Computed values

LaAuInGa2, (100) film, about 9 Å thick ({100} on the underlying tetragonal axes) / DFT-r2SCAN / density of states within about 0.2 eV of the Fermi level 0.585 states/eV per atom